LDA gives Al substituting for As (site 2 of 2) in Ca8As5S [I-4] (1 in 10) (remark: doubtful: it includes the strain energy of another functional's geometry) a substitution energy E_sub of 2.45 eV.
GGA-PBEsol gives Cl substituting for S (next to 3 Sn) in ZrSn3S4Se4 [C2/m] (1 in 8) a substitution energy E_sub of -0.89 eV.
PET-OMat-S (machine-learned potential) predicts that Sn at the Ag position (SnAg) (site 1 of 2) in Ag3PSe4 [Pmn2_1, No. 31] (1/12 substitution) has a substitution energy E_sub of -0.05 eV.
SOGGA gives Ga at the Zn position (GaZn) in La-Ru-Zn compound La6Ru2Zn [C2/m, No. 12] (1/4 substitution) (remark: doubtful: it includes the strain energy of another functional's geometry) a substitution energy E_sub of -0.63 eV.